Formula	Space group	Case	Functional	Unit-cell parameter a [Å]	Lattice parameter b [Å]	Unit cell dimension c [Å]	Crystallographic density Dx [g/cc]	Mean NN distance [Å]	Shortest In–neighbor distance in the first coordination shell [Å]
In5As2Sb3	Imm2	-3% biaxial strain in the (001) plane	DFT (r2SCAN)	4.378	21.91	6.557	5.750	2.698	2.634